According to r2SCAN+rVV10//rev-vdW-DF2, SiHCl₃ adsorption on CoSi(100) terminated by both Co and Si, bearing 1.9 preadsorbed ethylcyclopentadienyl ligands per nm² (A = 1.56 nm²) (remark: the same calculation in rev-vdW-DF2 missed its lab check on clean surfaces; it may split as it lands; a pose with a barely broken bond is lower; an adsorbed state may be short-lived; the slab's lower magnetic state isn't used; the clean surface's cell may differ in width; it binds differently on the clean surface) has a coverage-induced change in adsorption energy from the clean surface (positive if weaker) of 0.61 eV.